α-calcium silicon nitride by r2SCAN → NN Si–N separation 1.73 Å, NN Ca–N separation 2.40 Å
VCo5Ir6 (Immm) by r2SCAN → NN Co–Ir separation 2.57 Å, NN V–Ir separation 2.60 Å
K$_2$Fe(SO$_4$)$_2$·6H$_2$O (P2$_1$/c) by r2SCAN+U → NN H–O separation 0.98 Å, NN S–O separation 1.48 Å, NN Fe–O separation 2.05 Å, NN K–O separation 2.73 Å
LiMgP (Pnma) by r2SCAN → NN Mg–P separation 2.55 Å, NN Li–P separation 2.60 Å
YPtIn2 (Cmcm) by r2SCAN → NN Pt–In separation 2.75 Å, NN Y–Pt separation 3.01 Å
Sc$_5$Mg$_2$Fe$_2$ (Cmce) by r2SCAN → NN Fe–Fe separation 2.12 Å, NN Sc–Fe separation 2.71 Å, NN Sc–Mg separation 3.17 Å
RbPuGe$_2$Cl$_8$ (P-1) by r2SCAN+U → NN Ge–Cl separation 2.27 Å, NN Pu–Cl separation 2.68 Å, NN Rb–Cl separation 3.22 Å
ZrIrPdCu (Pmmm) by r2SCAN → NN Pd–Cu separation 2.71 Å, NN Zr–Ir separation 2.71 Å
K$_4$Pa$_3$PuTe$_8$ (R-3m) by r2SCAN+rVV10 → NN Pa–Te separation 3.14 Å, NN Pu–Te separation 3.17 Å, NN K–Te separation 3.45 Å
K$_6$HgO$_2$ (P-31m) by r2SCAN+rVV10 → NN K–O separation 2.60 Å, NN K–Hg separation 3.62 Å
Tl2Mn3Cl8 (C2/m) by r2SCAN+U+rVV10 → NN Mn–Cl separation 2.50 Å, NN Tl–Cl separation 3.08 Å
YbTaRu$_2$ (P4/mmm) by r2SCAN → NN Ta–Ru separation 2.70 Å, NN Yb–Ru separation 2.95 Å
RbGa7 (R-3m) by r2SCAN → NN Ga–Ga separation 2.53 Å, NN Rb–Ga separation 3.72 Å
ordered RaSe$_{0.5}$S$_{0.5}$ (R-3m) by r2SCAN+rVV10 → NN Ra–S separation 3.31 Å, NN Ra–Se separation 3.38 Å
cobalt monoboride (I4$_1$/amd) by r2SCAN → NN B–B separation 1.80 Å, NN Co–B separation 2.05 Å
HfZrAuN (Cmcm) by r2SCAN → NN Hf–N separation 2.21 Å, NN Zr–N separation 2.26 Å, NN Au–Au separation 2.77 Å
dimagnesium silicate (Fddd) by r2SCAN → NN Si–O separation 1.63 Å, NN Mg–O separation 1.99 Å
Hf$_6$CoZn$_2$ (P-62m) by r2SCAN → NN Hf–Co separation 2.53 Å, NN Hf–Zn separation 2.88 Å
Sr3ZnTc2O9 (P-3m1) by r2SCAN → NN Tc–O separation 1.90 Å, NN Zn–O separation 2.05 Å, NN Sr–O separation 2.75 Å
NbV$_2$W$_3$ (C2/m) by r2SCAN → NN V–W separation 2.62 Å, NN V–V separation 2.64 Å, NN W–W separation 2.71 Å, NN Nb–V separation 2.72 Å
CsK$_2$LiBr$_4$ (Cmcm) by r2SCAN+rVV10 → NN Li–Br separation 2.48 Å, NN K–Br separation 3.18 Å, NN Cs–Br separation 3.66 Å
Pt$_3$ZnSi$_5$ (C2/c) by r2SCAN → NN Pt–Si separation 2.44 Å, NN Pt–Zn separation 2.55 Å
Fr$_2$Fe$_2$Cl$_7$ (Cm) by r2SCAN+U+rVV10 → NN Fe–Cl separation 2.20 Å, NN Fr–Cl separation 3.55 Å
MgPd$_6$Al$_8$ (R-3) by r2SCAN → NN Pd–Al separation 2.51 Å, NN Mg–Pd separation 2.63 Å
PbInPuCl$_6$ (P-31c) by r2SCAN+U → NN Pu–Cl separation 2.74 Å, NN Pb–Cl separation 2.90 Å, NN In–Cl separation 3.20 Å
LaPd5Ga2 (Immm) by r2SCAN → NN Pd–Ga separation 2.43 Å, NN La–Pd separation 3.27 Å
La$_6$N$_3$S$_4$Cl (Pnma) by r2SCAN → NN La–N separation 2.19 Å, NN La–S separation 2.79 Å, NN La–Cl separation 3.06 Å
Li$_3$Ce$_2$AgS$_6$ (C2/m) by r2SCAN → NN Li–S separation 2.51 Å, NN Ce–S separation 2.57 Å, NN Ag–S separation 2.74 Å
Rb$_4$Mn$_3$Cl$_{10}$ (I4/mmm) by r2SCAN+U+rVV10 → NN Mn–Cl separation 2.49 Å, NN Rb–Cl separation 3.23 Å
BaAu4Sn (Cmcm) by r2SCAN → NN Au–Sn separation 2.69 Å, NN Ba–Au separation 3.47 Å
NdOs$_4$Sb$_{12}$ (Im-3) by r2SCAN → NN Os–Sb separation 2.64 Å, NN Nd–Sb separation 3.50 Å
BaPb$_3$Te$_4$ (Cmmm) by r2SCAN+rVV10 → NN Pb–Te separation 3.23 Å, NN Ba–Te separation 3.40 Å